Computed values

Compound & Space group & System & Method & Remark & Result \\
\hline
W2GaC & R-3m & - & r2SCAN & - & density of states within about 0.2 eV of the Fermi level 0.734 states/eV per atom; mean Fermi velocity 3.721 10⁵ m/s \\
SrLaVO4 & Cmcm & - & HISS & doubtful: it includes the strain energy of another functional's geometry & energy relative to the Cmmm structure 7.63 meV/atom \\
C2H8ClNOPb & P-1 & - & r²SCAN+D3(BJ) & - & volume 13 Å³ per atom \\
TiV2MoO6 & R3 & - & MACE-MPA-0 (machine-learned potential) & doubtful: it relaxed to a cell whose proportions differ from the given one's by over 8% & elastic constant C44 86.63 GPa; Poisson's ratio (Hill average) 0.347; longitudinal speed of sound in a polycrystal 7.316 km/s; transverse speed of sound in a polycrystal 3.538 km/s; elastic Debye temperature 528.0 K \\
Mg6Pd8SbAs & P2/m & +1% biaxial strain in (001), no Poisson relaxation & r2SCAN & - & calculated band gap 0.0 eV \\
InAl2GaAs2Bi2 & Cm & on the lattice of InAl2GaAs2Sb2 & HSE06 & - & calculated smallest direct gap 0.449 eV; median energy of the optical transitions 3.819 eV \\
Ca2CuF8 & C2/m & - & HSE06 & - & calculated band gap 1.2 eV \\
rhombohedral perovskite LaCoO3 & - & (0001) biaxial strain, ε = +1% & r2SCAN & - & strain normal to the (0001) plane -0.776 % \\